GGA-PBE predicts that monoclinic gallium aluminum nitride Ga₃AlN₄(010) (Cm, #8) (slab thickness = 4.8 Å) has a mean nearest-neighbor separation of 1.868 angstrom, a slab thickness between the outermost nuclei of 3.311 angstrom and a minimum atomic pair distance r_min of 1.806 angstrom.
r²SCAN predicts that trigonal Al₃NPAs (P3m1, #156) has a cell volume per atom of 17.6 Å3/atom.
LAK predicts that CoNiAsP (Pmm2) has a calculated electronic band gap of 0.00 eV.
PBE+rVV10L gives a sheet of GaAsP2Se6 (R3) (1 layer) an E_vac − E_CBM of 4.31 eV.
PET-OMAD-S (machine-learned potential) gives trigonal In₂GaTe₂Se (P3m1, #156) a lowest optical-branch frequency at the BZ center (negative for an imaginary mode) of 60.51 cm^-1.
GGA-PBE gives Hf_{Ta} in orthorhombic tantalum pentoxide (Pmmn, #59) (x_Hf = 12.5%) (remark: doubtful: the moment doesn't fit the electron count, so bands are partly filled on this k-mesh) a calculated largest Eg near the Fermi energy of 2.082 eV and a calculated energy of the lowest unoccupied state relative to the highest occupied state of 0.000 eV. In the lab, undoped Ta2O5 (phase not stated) shows a band gap of 4.0 eV (approximate).
PET-OMat-S (machine-learned potential) predicts that Nb4C5 (I4/m) has a shear modulus (VRH average) of 147.4 GPa, a polycrystalline Young's modulus (Hill) of 365.6 GPa, a C11 of 443.4 GPa, a C12 of 101.3 GPa, a C13 of 120.4 GPa and a C33 of 554.6 GPa.
GGA-PBE predicts that ZrV2CN2 (P3m1) (remark: doubtful: it includes the strain energy of another functional's geometry) has an enthalpy of formation of -0.94 eV per atom.
WC predicts that tetragonal Li-Ba-Ga compound Li₂BaGa₂(100) (I4/mmm, #139) (slab thickness = 7.4 Å) (remark: doubtful) has a DOS within ~0.2 eV of EF of 0.431 states/eV per atom.
PBE+D3(BJ) gives BiSb3Te6 (Cm) (remark: doubtful) a DOS within ~0.2 eV of EF of 0.056 states/eV per atom.
r²SCAN predicts that Ta_{Ti} in orthorhombic BST50 (Amm2, #38) (substituted fraction x = 1/6) has a cell parameter a of 7.954 angstrom, a cell length b of 5.625 angstrom, a c-axis lattice parameter of 5.624 angstrom, a ⟨dNN⟩ (dopant site, 6-fold coordination) of 1.989 angstrom and a relative variation of the volume per atom of 1.011 %.
SevenNet-0 (machine-learned potential) predicts that orthorhombic Ta₂Nb₂MoWP₆ (Amm2, #38) has a bulk elastic modulus of 197 GPa.
r2SCAN+D3(BJ) gives a sheet of W4Se7S (R3m) (1 layer) a hole eff. mass (directional harmonic avg.) of 0.419 m_0.
DFT-LDA gives tetragonal titanium niobium nitride Ti₂NbN₃(001) (I4/mmm, #139) (slab thickness = 12.8 Å) a specific surface energy of 1.82 J/m^2.
GGA-PBE predicts that trigonal hafnium tantalum carbide HfTa₂C₃ (P-3m1, #164) has a cell parameter a of 3.204 angstrom and a c-axis lattice parameter of 7.841 angstrom.
HSE06@PBE gives tetragonal beryllium zinc oxide BeZnO₂(110) (I-42d, #122) (slab thickness = 9.0 Å) a calculated smallest valence-to-conduction band gap at the same k-point of 4.700 eV.